First-principles data

Crystal & Symmetry & System & Functional & Remark & Work function Φ [eV] \\
\hline
Ti3C & Immm & (100) surface, 9.1 Å film & BLYP & - & 2.3 \\
Fe$_4$Pt$_5$(110) surface & I4/mmm, no. 139 & 5.7 Å film & PBEsol & - & 5.1 \\
TaNb$_{10}$(001) surface & C2/m, no. 12 & 14.1 Å film & r²SCAN & - & 3.6 \\
Pt & - & (111) film, about 9 Å thick, with Co for the outermost Pt & HISS & doubtful: the cells may be in different spin or electronic states, so their differences needn't come from the stated change & 4.5 \\